First-principles data

According to r2SCAN+rVV10, amorphous SiBOx (Si:B = 72:28) (remark: a learned potential made the glass; the cells have voids) has a mean Born effective charge of boron of 2.20 e, a mean Born effective charge of oxygen of -1.58 e and a mean Born effective charge of silicon of 3.23 e.

At the r2SCAN+rVV10 level, amorphous Si-Y-O-N (cation ratio Si:Y = 61:39, N/(N+O) = 0.27) (remark: a learned potential made the glass) shows a mean Born effective charge of nitrogen of -2.37 e, a mean Born effective charge of oxygen of -2.03 e, a mean Born effective charge of silicon of 3.17 e and a mean Born effective charge of yttrium of 3.69 e.

At the r2SCAN+rVV10 level, amorphous (In₀.₆₈Ga₀.₃₂)₂O₃ (remark: a learned potential made the glass) shows a mean Born effective charge of gallium of 2.94 e, a mean Born effective charge of indium of 3.24 e and a mean Born effective charge of oxygen of -2.10 e.

At the r2SCAN+rVV10 level, amorphous YTaTiOx (Y:Ta:Ti = 39:36:25) (remark: a learned potential made the glass) shows a mean Born effective charge of oxygen of -2.42 e, a mean Born effective charge of tantalum of 5.82 e, a mean Born effective charge of titanium of 4.54 e and a mean Born effective charge of yttrium of 4.06 e.

According to r2SCAN+rVV10, amorphous indium aluminum oxide (Al/(In+Al) = 0.34) (remark: a learned potential made the glass) has a mean Born effective charge of aluminum of 2.81 e, a mean Born effective charge of indium of 3.20 e and a mean Born effective charge of oxygen of -2.04 e.

According to r2SCAN+rVV10, amorphous La-O-N (N/(N+O) = 0.21) (remark: a learned potential made the glass) has a mean Born effective charge of lanthanum of 3.93 e, a mean Born effective charge of nitrogen of -3.44 e and a mean Born effective charge of oxygen of -2.75 e.

According to r2SCAN+rVV10, amorphous InGaZnO (atomic ratio In:Ga:Zn:O = 16.7:16.7:8.3:58.3) (remark: a learned potential made the glass) has a mean Born effective charge of gallium of 2.95 e, a mean Born effective charge of indium of 3.23 e, a mean Born effective charge of oxygen of -2.07 e and a mean Born effective charge of zinc of 2.13 e.

At the r2SCAN+rVV10 level, amorphous Ge–Si–Sb–Se (20 at.% Ge, 16 at.% Si, 7 at.% Sb and 57 at.% Se) (remark: a learned potential made the glass) shows a mean Born effective charge of germanium of 1.91 e, a mean Born effective charge of antimony of 1.95 e, a mean Born effective charge of selenium of -1.56 e and a mean Born effective charge of silicon of 2.41 e.

At the r2SCAN+rVV10 level, amorphous In56Ga24Zn20 oxide (remark: a learned potential made the glass) shows a mean Born effective charge of gallium of 2.96 e, a mean Born effective charge of indium of 3.21 e, a mean Born effective charge of oxygen of -2.09 e and a mean Born effective charge of zinc of 2.12 e.

According to r2SCAN+rVV10, amorphous Zn65Ga35 oxide (remark: a learned potential made the glass) has a mean Born effective charge of gallium of 2.84 e, a mean Born effective charge of oxygen of -2.01 e and a mean Born effective charge of zinc of 2.09 e.

According to r2SCAN+rVV10, amorphous titanium hafnium oxide (Hf/(Ti+Hf) = 0.37) (remark: a learned potential made the glass) has a mean Born effective charge of hafnium of 5.34 e, a mean Born effective charge of oxygen of -2.59 e and a mean Born effective charge of titanium of 5.04 e.

At the r2SCAN+rVV10 level, amorphous BSiPOx (B:Si:P = 49:40:11) (remark: a learned potential made the glass) shows a mean Born effective charge of boron of 2.31 e, a mean Born effective charge of oxygen of -1.56 e, a mean Born effective charge of phosphorus of 3.41 e and a mean Born effective charge of silicon of 3.26 e.

At the r2SCAN+rVV10 level, amorphous Si-Ca-O-N (cation ratio Si:Ca = 68:32, N/(N+O) = 0.54) (remark: a learned potential made the glass) shows a mean Born effective charge of calcium of 2.40 e, a mean Born effective charge of nitrogen of -2.33 e, a mean Born effective charge of oxygen of -1.97 e and a mean Born effective charge of silicon of 3.08 e.

At the r2SCAN+rVV10 level, amorphous ZrTiNbOx (Zr:Ti:Nb = 43:38:19) (remark: a learned potential made the glass) shows a mean Born effective charge of niobium of 6.05 e, a mean Born effective charge of oxygen of -2.61 e, a mean Born effective charge of titanium of 5.06 e and a mean Born effective charge of zirconium of 5.52 e.

According to r2SCAN+rVV10, amorphous Si50Al29Zr21 oxide (remark: a learned potential made the glass) has a mean Born effective charge of aluminum of 2.80 e, a mean Born effective charge of oxygen of -1.84 e, a mean Born effective charge of silicon of 3.35 e and a mean Born effective charge of zirconium of 4.44 e.

According to r2SCAN+rVV10, amorphous AlTaHfOx (Al:Ta:Hf = 46:38:16) (remark: a learned potential made the glass) has a mean Born effective charge of aluminum of 3.08 e, a mean Born effective charge of hafnium of 4.94 e, a mean Born effective charge of oxygen of -2.19 e and a mean Born effective charge of tantalum of 5.51 e.